Within DFT-r2SCAN, an O atom (neighbours Zn at 1.94 Å (which has 5 O), Ga at 2.00 Å (5 O), Zn at 2.05 Å (4 O), In at 2.11 Å (6 O); 2.43 Å from the defect) at interstitial H (charge -1; as H on metal; nearest metals Zn at 1.7 Å, Ga at 1.9 Å, In at 3.0 Å, In at 3.3 Å and Zn at 3.4 Å) in amorphous InGaZnO₄ (remark: such values missed their lab check; a learned potential made the glass; usually not the lowest form at this charge) is found to have a ¹⁷O QCC (C_Q) of -2.28 MHz and a η (EFG) of 0.67.